DFT results

When BaMgZn (C2/m, no. 12) is calculated with r²SCAN, the K_0 is 24 GPa.
When Sc3Ru2In3 (P-62m, no. 189) is calculated with r²SCAN, the K_0 is 100 GPa.
When PdAuZn (I4mm) is calculated with r²SCAN, the K_0 is 153 GPa.
We ran r²SCAN on L10 manganese aluminum and found that its K_0 is 97 GPa.
When Sr2RuPt3Ge4 (P-4m2, no. 115) is calculated with r²SCAN, the K_0 is 116 GPa.
We ran r²SCAN on TiCu4Au (F-43m, no. 216) and found that its K_0 is 169 GPa.
When BaCaGa2Al2 (P-3m1, no. 164) is calculated with r²SCAN, the K_0 is 43 GPa.
We ran r²SCAN on SrCaLa2Rh (P4/mmm, no. 123) and found that its K_0 is 34 GPa.
When C14H9CuN6S (P-1, no. 2) is calculated with r2SCAN+rVV10, the K_0 is 18 GPa.
When Sc3CS2 (C2/m) is calculated with r²SCAN, the K_0 is 120 GPa.
When TiFeCuGa (F-43m, no. 216) is calculated with r²SCAN, the K_0 is 148 GPa.
When Mg6AlSn (P4/mmm) is calculated with r²SCAN, the K_0 is 48 GPa.